Simulation summary

- ZnMnCrS4 (space group Imma): r²SCAN F_vib including zero-point energy at 50 K 42 meV per atom, F_vib including zero-point energy at 100 K 39 meV per atom, F_vib including zero-point energy at 200 K 26 meV per atom, F_vib including zero-point energy at 298 K 3 meV per atom, F_vib including zero-point energy at 600 K -109 meV per atom, F_vib including zero-point energy at 1000 K -315 meV per atom
- Ga4SnO7 (space group Pmn21): r²SCAN upper limit of the phonon spectrum 839 cm^-1, ωLO,max at Γ 839 cm^-1, mean vibrational frequency 361 cm^-1, Debye temperature θD from the average phonon frequency 693 K, maximum phonon gap width Δω_max 133 cm^-1, zero-point vibrational energy (ZPVE) 67.2 meV per atom
- SrCuScS3 (space group Cmcm): r²SCAN square root of the a-axis mean-square displacement of Sc at 298 K 0.082 Å, u_rms(Sc) along b at 298 K 0.093 Å, rms vibrational amplitude of scandium in the c direction at 298 K 0.083 Å, square root of the a-axis mean-square displacement of S at 298 K 0.083 Å, u_rms(S) along b at 298 K 0.088 Å, rms vibrational amplitude of sulfur in the c direction at 298 K 0.088 Å
- BaAgF4 (space group I4/mcm): r²SCAN net magnetic moment μ 0.0 Bohr magnetons per atom